DFT results

Crystal & Space group & Functional & Result \\
\hline
Pd$_3$Sr$_2$Zn$_2$ & #12 & DFT-r2SCAN & electrons per atom (filled shells, Pd 4d) 9.6; band centre from the Fermi level (filled shells, Pd 4d) -2.77 eV; electrons per atom (filled shells, Zn 3d) 10; band centre from the Fermi level (filled shells, Zn 3d) -7.32 eV \\
B$_2$Mg$_2$Ni$_5$Zn & #127 & DFT-r2SCAN & reflectance (450 nm) 48 %; reflectance (550 nm) 58 %; reflectance (633 nm) 59 %; reflectance (650 nm) 59 % \\
Ba$_2$GeLi$_4$Si & #25 & DFT-r2SCAN & colour CIELAB (L*) 72; colour CIELAB (a*) -1; colour CIELAB (b*) -2; colour CIELAB (C*) 2 \\
hübnerite (MnO$_4$W) & - & r2SCAN+U & theoretical least direct gap 2.68 eV; theoretical band gap with spin-orbit coupling 2.55 eV \\